Simulation summary

Within r2SCAN, Cu3Sc2Si [P6_3/mmc, No. 194] is found to have a plasma frequency of 2.98 eV, a rms Fermi velocity of 3.14 ×10⁵ m/s, a resistivity times mean free path of 19.0 ×10⁻¹⁶ Ω m², a lowest plasma frequency of 2.86 eV, a highest plasma frequency of 3.20 eV and a resistivity times mean free path along best axis of 16.2 ×10⁻¹⁶ Ω m².
Within r2SCAN+rVV10, the 151Eu Mössbauer spectrum of europium(III) oxybromide [P4/nmm, No. 129] is found to have an isomer shift against EuF3 (Eu) of 0.9 mm/s.
Within r2SCAN+rVV10, C11H13ON4Cl [P1] is found to have a quadrupole coupling size (Cl) of 68.0 MHz and a highest NQR line (Cl) of 34.1 MHz.
Within r2SCAN, ScMgIr4Ga2 [P4/mmm] is found to have a states at the Fermi level of 0.17 per eV per atom.
Within r2SCAN+rVV10, calcium bromide chloride [P2_1/m, No. 11] is found to have a mean Bader charge (Ca) of 1.58 e, a mean Bader charge (Br) of -0.78 e and a mean Bader charge (Cl) of -0.80 e.
Within r2SCAN, GaSe2H [Pna2_1, No. 33] is found to have a formation energy of -0.43 eV/atom.
Within r2SCAN+U, Mn3NiZn2O8 [C2/m, No. 12] is found to have an effective density of valence states at 300 K of 3.5e+19 per cm³, a distance to the next valence band of its spin of 0.07 eV and a distance to the valence top of the other spin of 1.11 eV.
YCuSnS3 [P21/m] was studied in r2SCAN, where its volume equals 22.1 Å³/atom.
Within r2SCAN, Ga3RhTa2 [P6_3/mmc, No. 194] is found to have a colour CIELAB (L*) of 74, a colour CIELAB (a*) of 5, a colour CIELAB (b*) of -3 and a colour CIELAB (C*) of 6.
C9H20Cl2N2O5Pt [P-1, No. 2] was studied in r2SCAN+rVV10, where its nearest neighbours (H–O) equals 0.97 Å, its nearest neighbours (N–H) equals 1.04 Å, its nearest neighbours (H–C) equals 1.08 Å, its nearest neighbours (C–O) equals 1.21 Å, its nearest neighbours (N–C) equals 1.48 Å and its nearest neighbours (Pt–O) equals 1.99 Å.
germanium(II) bromide [Cmce, No. 64] was studied in r2SCAN+rVV10, where its electron mass within layers equals 0.29 m_e, its electron density of states mass equals 0.50 m_e, its effective density of conduction states at 300 K equals 8.9e+18 per cm³, its distance to the next conduction band equals 0.06 eV, its hole mass equals 1.1 m_e and its hole mass within layers equals 1.1 m_e.
Rh2NiB [Pnma, No. 62] was studied in r2SCAN, where its magnetisation equals 0.47 T and its spin polarisation at Fermi level equals -56 %.
Within r2SCAN, Pt5B2 [C2/c, No. 15] is found to have a field gradient Vzz (B) of 0.44 ×10²¹ V/m², a field gradient's asymmetry (B) of 0.25, a quadrupole coupling size (B) of 0.434 MHz and a highest NQR line (B) of 0.219 MHz.
Mg8RhAu2 [C2/m] was studied in r2SCAN, where its electrons per atom (filled shells, Rh 4d) equals 9.1, its band centre from the Fermi level (filled shells, Rh 4d) equals -2.13 eV, its electrons per atom (filled shells, Au 5d) equals 9.8 and its band centre from the Fermi level (filled shells, Au 5d) equals -5.25 eV.
Within r2SCAN, InGaO2 [R-3m] is found to have an absorption of a small sphere in water (400 to 700 nm) of 11 μm²/μm³ and an absorption of a small sphere in water (700 to 1350 nm) of 3.0 μm²/μm³.
Within r2SCAN shifted to the HSE06 gap, KEuN4H8 [C2/c, No. 15] is found to have a refractive index at 589 nm (at 59° from a) of 1.66, a refractive index at 589 nm (along b) of 1.82 and a refractive index at 589 nm (at 27° from c) of 1.90.
Within r2SCAN+U+rVV10, Mn2Cl3F [C2/m, No. 12] is found to have an electron mass within layers of 1.7 m_e, an electron density of states mass of 7.0 m_e, an effective density of conduction states at 300 K of 4.6e+20 per cm³, a distance to the next conduction band of its spin of 0.35 eV, a hole mass of 2.5 m_e and a hole mass within layers of 1.7 m_e.
C20H13I [R-3, No. 148] was studied in r2SCAN+rVV10, where its electrons per atom (filled shells, C 2p) equals 3.1, its electrons per atom (filled shells, H 1s) equals 0.7, its band centre from the valence band top (filled shells, H 1s) equals -5.61 eV, its electrons per atom (filled shells, I 5p) equals 5.0 and its band centre from the valence band top (filled shells, I 5p) equals -1.39 eV.
Within r2SCAN+rVV10, the 119Sn Mössbauer spectrum of SnTl2Br6 [I4/m, No. 87] is found to have an isomer shift against CaSnO3 or SnO2 (Sn) of 1.05 mm/s, a quadrupole splitting (Sn) of -0.16 mm/s, a field gradient Vzz (Sn) of 1.96 ×10²¹ V/m² and a field gradient's asymmetry (Sn) of 0.00.
Within r2SCAN, pyrite-type zinc disulfide is found to have an electron effective mass of 0.58 m_e.
V3SBr6Cl [Cm, No. 8] was studied in r2SCAN+U+rVV10 shifted to the HSE06 gap, where its refractive index at 589 nm (at 37° from c) equals 2.27, its refractive index at 589 nm (at 37° from a) equals 2.58 and its refractive index at 589 nm (along b) equals 2.83.
Within r2SCAN, V8Ta3Hf [P3m1, No. 156] is found to have a unscreened plasma energy of free electrons of 2.51 eV, a least unscreened plasma energy over polarisations of 2.39 eV, a lowest plasmon of 9.75 eV, a sunlight absorbed by an opaque piece of 37 %, a daylight through a 10 nm film of 11 % and a width of hyperbolic range of 0.00 eV.
Within r2SCAN, OsZrGe [P-62m, No. 189] is found to have a colour CIELAB (L*) of 76, a colour CIELAB (a*) of -1, a colour CIELAB (b*) of -3 and a colour CIELAB (C*) of 3.
Within HSE06, C15H14N4O [P-1, No. 2] is found to have a computed least direct gap of 4.46 eV and a computed band gap with spin-orbit coupling of 4.44 eV.
Within r2SCAN, V3AlB4 [Pmmm] is found to have a states at the Fermi level of 0.45 per eV per atom.
Within r2SCAN, Hf3Gd4O12 [P-1, No. 2] is found to have an electron effective mass of 3.80 m_e.
Within r2SCAN, Sr2SnGe [Amm2] is found to have a plasma frequency of 2.48 eV, a rms Fermi velocity of 5.01 ×10⁵ m/s, a resistivity times mean free path of 42.4 ×10⁻¹⁶ Ω m², a lowest plasma frequency of 1.63 eV, a highest plasma frequency of 3.05 eV and a resistivity times mean free path along best axis of 29.4 ×10⁻¹⁶ Ω m².
Within r2SCAN, SnPdBaSi2 [I4mm, No. 107] is found to have a permittivity at 633 nm (ε1) of 4.0 and a permittivity at 633 nm (ε2) of 16.
Ca3Pd2Ga9 [Immm] was studied in r2SCAN, where its mean Bader basin volume (Ca) equals 13.4 Å³, its mean Bader basin volume (Pd) equals 20.8 Å³ and its mean Bader basin volume (Ga) equals 19.5 Å³.
Within r2SCAN shifted to the HSE06 gap, Er3O2F5 [Pnma, No. 62] is found to have a refractive index at 589 nm (along a) of 1.71, a refractive index at 589 nm (along b) of 1.69 and a refractive index at 589 nm (along c) of 1.69.
Within r2SCAN, Cu2Pt3Pd4 [C2/m, No. 12] is found to have a colour CIELAB (L*) of 86, a colour CIELAB (a*) of 0.00, a colour CIELAB (b*) of 4 and a colour CIELAB (C*) of 4.
Within r2SCAN, Rh6CoV3 [P2_1/m, No. 11] is found to have a site moments (Co) of -1.96 μB.